Computed values

Formula & Symmetry & System & Method & CBM effective mass [m0] \\
\hline
O$_{4}$SiTi & P$\bar{3}$m1 & at a pressure of 2 GPa & DFT (PBE) & 1.26 \\
alpha-AlCaF$_{5}$ & - & - & PBE+D3(BJ) & 0.57 \\
α-AlLiO$_{2}$ & - & -0.75% (0001) biaxial strain & DFT (PBEsol) & 0.53 \\
O$_{3}$PbZr & Amm2 & - & DFT-LDA & 0.36 \\